| Formula | Symmetry | Case | Method | Remark | Formation energy [eV] |
|---|---|---|---|---|---|
| Ag3VSe4 | P-43m | neutral Ag interstitial, 32-atom cell, from the pure elements | r2SCAN | - | 0.68 |
| monoclinic La₄GaSb | No. 15 | La(Sb) (q = 0), 24-atom cell, from the pure elements | r²SCAN+D4 | - | 3.52 |
| tetragonal Rh₄PtGa₅ | No. 123 | V(Pt) (q = 0), 40-atom cell, from the pure elements | r2SCAN | - | 0.83 |
| cubic Mg₄AlNbO₈ | No. 216 | V(Nb) (q = 0), 56-atom cell, from the pure elements | WC | doubtful: it includes the strain energy of another functional's geometry | 18.29 |